Computed values

## GeSi3 (space group P-4m2), Sn substituting for Si (site 3 of 4), 1 in 24
DFT-PBEsol results
substitution energy: 0.49 eV

## Rh2In9 (space group P21/c), Pt substituting for Rh, 1 in 8
DFT (r2SCAN) results
substitution energy: 0.04 eV

## Zr3Ni (space group #63), Cu atom occupying a Ni lattice site (CuNi), 1/6 substitution
SevenNet-0 (machine-learned potential) results
substitution energy: 0.64 eV

## L12 TiIr3 (space group #221), W atom occupying an Ir lattice site (WIr), 1/24 substitution
vdW-DF2 results
remark: doubtful: it includes the strain energy of another functional's geometry
substitution energy: 0.73 eV